Sr3ZrSe5 [C2/m] by r2SCAN => atomic volume 32.0 Å³/atom
Y2NbS5 [Pnma] by r²SCAN+rVV10 => density ρ 4.57 g/cm^3, decomposition energy ΔE_d (compound minus competing phases) 55 meV per atom, cohesive energy (E_coh) 5.78 eV atom⁻¹, density of states at the Fermi energy 0.18 per eV per atom
V6CoP [Pm-3] by r2SCAN => K_0 211 GPa
La3Ti2N6 [I4/mmm] by r2SCAN => shear modulus of elasticity 78 GPa, elastic modulus (E) 201 GPa
(301) Mg2Pd6Pt surface [P42/mnm] by r2SCAN => E_vac − E_F 4.78 eV
NiV2O5 [Cc] by r²SCAN+U => calculated lowest direct bandgap 1.26 eV
Cu3AsTe4 [P-43m] by HSE06 => calculated energy band gap 0.00 eV
AgAl3O5 [P-6m2] by r2SCAN => density ρ 4.95 g/cm^3, decomposition energy ΔE_d (compound minus competing phases) 70 meV per atom, cohesive energy (E_coh) 5.83 eV atom⁻¹
Nd2Pd3Sb4 [P21/m] by r²SCAN+rVV10 => decomposition energy ΔE_d (compound minus competing phases) 30 meV per atom, density of states at the Fermi energy 0.44 per eV per atom
In4W2CON6 [P31] by r2SCAN => atomic volume 16.7 Å³/atom
LaInGa2O6 [P-31m] by r2SCAN => atomic volume 13.6 Å³/atom
Mn2ZnGaGe2 [P4mm] by r2SCAN => density ρ 6.76 g/cm^3, decomposition energy ΔE_d (compound minus competing phases) 33 meV per atom, cohesive energy (E_coh) 3.19 eV atom⁻¹, density of states at the Fermi energy 0.32 per eV per atom